| Crystal | Symmetry | Case | Theory | Remark | Result |
|---|---|---|---|---|---|
| ordered Ga0.7Al0.3 | P-1 | Ge_Ga (site 4 of 4), 1 out of 28 | DFT-HSE06 | doubtful: it includes the strain energy of another functional's geometry | energy of substitution 0.30 eV |
| Zn5In2Se8 | I-4m2 | - | DFT-r2SCAN | - | computed band gap Eg 1.42 eV |
| Ni3AsS | Pmc21 | (010) surface plane, d_slab = 12.9 Å | DFT-PBEsol | - | γ_surf 0.77 J/m2 |
| MgZn3Si2O8 | Imm2 | neutral Va_O (next to 1 Si and 3 Zn), vs. pure elements, 28 atoms/cell | vdW-DF-cx | doubtful: it includes the strain energy of another functional's geometry | defect formation enthalpy ΔHf 4.70 eV |